Computed values

With PET-MAD-S 1.6 (machine-learned potential), we obtain for Ge2CSn3Si2 [Cm] a V/N of 22.6 Å3/atom.
Calculations on ordered Zr2CuAuAl0.5Ga1.5 [Cmm2, #35] with r2SCAN yield a V/N of 19.2 Å3/atom.
Calculations on Sr2SbBr [I4_1/amd, #141] with HSE06 yield a V/N of 36.8 Å3/atom.
Calculations on ZnCPN [Fdd2, #43] with r2SCAN yield a V/N of 18.0 Å3/atom.
Calculations on Cs4BeAsP [R3m, #160] with LDA yield a V/N of 37.6 Å3/atom.
Calculations on PtAu [Cmmm, #65] with PET-MAD-S 1.6 (machine-learned potential) yield a V/N of 16.5 Å3/atom.
With r2SCAN, we obtain for Ti5Zn4Al [P4/mmm] a V/N of 15.5 Å3/atom.
Calculations on WRh3Al2 [P4/mmm] with r2SCAN yield a V/N of 13.6 Å3/atom.
Calculations on ZrPtNi2Pd2 [Imm2] with EAM (force field) yield a V/N of 14.8 Å3/atom.
With PBEsol, we obtain for La3Te2S [P-3m1, #164] a V/N of 29.7 Å3/atom.
Calculations on SrCaZrPbO6 [R3, #146] with PBEsol yield a V/N of 13.9 Å3/atom.
With rigid-ion Morse (force field), we obtain for CaGe4O9 [C2, #5] a V/N of 12.8 Å3/atom.
Calculations on CuGe3As4 [Pmn21] with PBEsol yield a V/N of 22.4 Å3/atom.
With r2SCAN, we obtain for Ta3Cr2Mn [Cmmm] a V/N of 14.5 Å3/atom.
With r2SCAN, we obtain for Cs2PdH4 [P4_2/mnm, #136] a V/N of 24.5 Å3/atom.
With r2SCAN, we obtain for InGa2As2Sb [Imm2] a V/N of 26.5 Å3/atom.